Within DFT-r2SCAN, an added Rh atom in a-La$_2$Si$_2$O$_7$ (in the -1 charge state, mean over the most stable site of each cell) (remark: this method missed its lab check; a learned potential made the glass) is found to have a distance from Rh to its nearest atom of 2.04 Å.
the gas-phase protolysis YCl3 + N2H4 → Y(NH2NH)Cl2 + HCl was studied in collision-limit rate theory on ωB97M-V//ωB97X-D3(BJ) (remark: this method missed its lab check on rates; no saddle was found, and the real rate may be far lower; the pair may be trapped as a complex), where its log10 of an upper bound on the rate constant in cm³ molecule⁻¹ s⁻¹ (100 °C, high-pressure limit) equals -16.3, its log10 of an upper bound on the rate constant in cm³ molecule⁻¹ s⁻¹ (200 °C, high-pressure limit) equals -14.9, its log10 of an upper bound on the rate constant in cm³ molecule⁻¹ s⁻¹ (300 °C, high-pressure limit) equals -14.0 and its log10 of an upper bound on the rate constant in cm³ molecule⁻¹ s⁻¹ (400 °C, high-pressure limit) equals -13.3.
Within PBEsol on HSE06 geometries, the Y$_{Sn}$ defect in rutile SnO$_2$ (P4$_2$/mnm) (charge +1, spin 1, approx. C2v) (remark: not a gapped ground state in this method) is found to have a net spin on all the O atoms of 2.06 electrons, a net spin on all the Sn atoms of -0.05 electrons and a net spin on all the Y atoms of -0.01 electrons.
Within DD-PBE0 on HSE06 geometries, the Os$_{Zr}$ defect in monoclinic ZrO$_2$ (charge +3, spin 1/2, about C1 symmetry, nucleus: O with 1 Os at 2.11 Å, 3 Zr at 2.22 to 2.35 Å and 2 O at 2.34 to 2.39 Å, 2.11 Å from the atom with the most spin) is found to have an isotropic ¹⁷O hyperfine coupling a of 1.82 MHz, an axial ¹⁷O hyperfine coupling b (A∥ = a + 2b) of 3.11 MHz, a quadrupole coupling eQVzz/h of ¹⁷O of -6.34 MHz and a net spin on the atom (in its Voronoi cell) of -0.003 electrons.
The Ir$_{Li}$ defect in rhombohedral NbLiO$_3$ (R3c) (at the chemical-potential limit giving the lowest formation energy, Δμ(Ir) = 0 eV, Δμ(Li) = -3.08 eV (elemental references)) was studied in r2SCAN with HSE06 band edges (remark: not checked against measurements), where its formation energy with Fermi level at valence band top (charge +4) equals -8.87 eV, its formation energy with Fermi level at valence band top (charge +3) equals -6.99 eV, its formation energy with Fermi level at valence band top (charge +2) equals -4.76 eV, its formation energy with Fermi level at valence band top (charge 0) equals 3.42 eV, its formation energy with Fermi level at valence band top (charge -2) equals 11.25 eV and its formation energy with Fermi level in mid gap equals 0.27 eV.
Al on Ga's site near the interface of amorphous Al2O3 on β-Ga2O3(-201) (at a depth of 2.3 Å inside the β-Ga$_2$O$_3$, measured from interface 1) was studied in HISS (remark: one site in one model; shallow levels aren't counted), where its stable charge across the gap of β-Ga2O3 equals 0.00 e.
Within r2SCAN ΔSCF on r2SCAN+rVV10 geometries, a surface O atom (bonded to 3 Hf, and to Si of the adsorbate; 1.0 Å below the adsorbate-free surface's top heavy atom) beside intact adsorbed SiH3Cl on hydroxylated monoclinic HfO2(-111), with 2.3 terminal OH and 2.3 bridging OH per nm² (coverage 0.76 per nm²) (remark: its lab check passed, but had no case like this; partly dissociated, with a bond stretched by over 18%; at best metastable, as a reacted form is lower) is found to have a core-level O 1s binding energy (from the vacuum level of the adsorbate-free surface, calibrated to one measured line) of 536.28 eV, a core-level O 1s binding-energy shift (relative to the substrate's own line) of 1.07 eV, an initial-state part of the O 1s shift (relative to the substrate's own line) of 0.64 eV and a final-state (screening) part of the O 1s shift (relative to the substrate's own line) of 0.43 eV.
Within transition-state theory on HSE06-D3(BJ)//r2SCAN+rVV10, the reaction O-H* + O-Y(MeCp)2* → (O)2Y(MeCp)* + MeCpH (later ligand exchange; following O-H* + Y(MeCp)3 → O-Y(MeCp)2* + MeCpH; the grafted Y is bonded to one O and one OH of the surface) on amorphous SiO2 with 4.1 OH per nm² (1.45 nm² cell) (remark: r2SCAN+rVV10 missed its lab check on barriers; one patch of a glass that a learned potential made; the products lie above the transition state) is found to have a log10 of the rate constant of crossing the barrier in s⁻¹ (from the start of the path, 100 °C) of 2.7, a log10 of the rate constant of crossing the barrier in s⁻¹ (from the start of the path, 200 °C) of 4.7, a log10 of the rate constant of crossing the barrier in s⁻¹ (from the start of the path, 300 °C) of 6.0 and a log10 of the rate constant of crossing the barrier in s⁻¹ (from the start of the path, 400 °C) of 7.0.